RbAg₂VCl₈ in P1̄, triclinic by r2SCAN+rVV10 -> hole mass 13° off [011] 0.99 m_0, hole mass 5° off [011̄] 5.1 m_0, hole eff. mass (5° from a) 11 m_0
Li3CeNp2Se6 in C2/m by r2SCAN -> hole eff. mass (3° from a) 44 m_0
perovskite barium zirconium sulfide in Pnma, orthorhombic by r2SCAN+rVV10 -> hole effective mass along b 1.5 m_0, hole effective mass along the c axis 1.8 m_0, a-axis hole effective mass 1.8 m_0
C₁₅H₁₅ClO₆ in P2₁, monoclinic by r2SCAN+rVV10 -> hole effective mass along b 6.0 m_0
Ra₂LaNbO₆ in C2/m, monoclinic by r2SCAN -> hole effective mass mh* at 7° from the (100) normal 2.6 m_0, mh* (7° from c) 3.4 m_0, hole effective mass along b 4.1 m_0
CsPrP₄O₁₂ in P2₁, monoclinic by r2SCAN -> hole effective mass along b 10 m_0, hole eff. mass (3° from a) 22 m_0
Sn15Os3O14 in Cm by r2SCAN -> hole mass 5° off the ab-plane normal 1.8 m_0, hole effective mass along b 2.3 m_0, hole eff. mass (5° from a) 19 m_0
InGeS₃ in C2/m, monoclinic by r2SCAN+rVV10 -> hole effective mass along b 0.70 m_0, hole effective mass mh* at 11° from the (100) normal 1.4 m_0, mh* (11° from c) 3.8 m_0
YMgInS₄ in Imma, orthorhombic by r2SCAN -> hole effective mass along b 0.87 m_0, hole effective mass along the c axis 1.1 m_0, a-axis hole effective mass 1.5 m_0
bismuth phosphate (BiPO₄) in Pmn2₁, orthorhombic by r2SCAN -> hole effective mass along b 0.64 m_0, a-axis hole effective mass 0.83 m_0, hole effective mass along the c axis 1.1 m_0
CuNpCl₆ in C2/m, monoclinic by r2SCAN+rVV10 -> mh* along [101] 4.7 m_0, hole effective mass along b 19 m_0, mh* along [101̄] 23 m_0
TmYO2(OH)2 in Pm by r2SCAN -> a-axis hole effective mass 0.88 m_0, hole effective mass along b 1.4 m_0, hole effective mass perpendicular to the ab plane 19 m_0